Task: estimate the DFT-r2SCAN result for Au4RuY5 (P4/mmm).
Answer: cell volume per atom 22.3 Å³/atom

Q: What does DFT-r2SCAN give for Cu3Ni (P2/m)?
A: The Ni-3d N(EF) per eV per Ni atom is 0.92 and the Cu-3d N(EF) per eV per Cu atom is 0.12.

Q: What does r2SCAN+rVV10 give for Tl3Ge2Br7 (I4/mmm)?
A: The electron DOS effective mass is 0.83 m_0, the CB effective density of states at 300 K is 1.9e+19 cm⁻³, the gap to the next-higher conduction band is 0.00 eV, the effective hole mass is 0.13 m_0, the hole DOS effective mass is 0.38 m_0 and the Nv at 300 K is 5.8e+18 cm⁻³.

Task: estimate the DFT-r2SCAN result for PuBeBaN3 (P21/m).
Answer: average Bader charge of Ba 1.44 e, average Bader charge of Be 1.70 e, average Bader charge of Pu 2.11 e and average Bader charge of N -1.75 e

Task: estimate the DFT-HSE06 result for RbSbF6 (R-3).
Answer: theoretical band gap 7.75 eV

Task: estimate the r2SCAN+rVV10 result for MnCs4S4 (P42/nmc).
Answer: in-plane (ab) electron effective mass 5.3 m_0 and electron effective mass along c 7.1 m_0

Task: estimate the r2SCAN+U result for Ag2MgMn2O6 (R-3) (remark: elastically unstable).
Answer: density ρ 5.85 g/cm³

Task: estimate the r2SCAN+rVV10 result for SnRb6Cl8 (R-3).
Answer: in-plane (ab) electron effective mass 2.4 m_0 and electron effective mass along c 4.0 m_0

Task: estimate the r2SCAN+U result for MnSrTl2F6 (Pmmn).
Answer: Mn spin moment magnitude (with SOC) 4.23 Bohr magnetons and net spin moment with SOC 5.00 μB per formula unit

Q: What does DFT-r2SCAN give for Cd2Rb2PoO6 (C2/m)?
A: The energy separation ΔE to the next valence band is 0.08 eV.

Q: What does r2SCAN+U+rVV10 give for Fe7Sb10O18Cl8 (P-1)?
A: The electron effective mass parallel to the layers is 1.4 m_0, the electron DOS effective mass is 1.5 m_0, the CB effective density of states at 300 K is 4.8e+19 cm⁻³, the separation between the lowest conduction band and the next one of the same spin is 0.61 eV, the energy separation to the opposite-spin conduction band minimum is 0.08 eV and the hole DOS effective mass is 9.5 m_0.

Q: What does DFT-r2SCAN give for PdCaP (P-6m2)?
A: The interband imaginary permittivity ε″ at 3 eV is 6.6 and the interband imaginary permittivity ε″ at 5 eV is 6.4.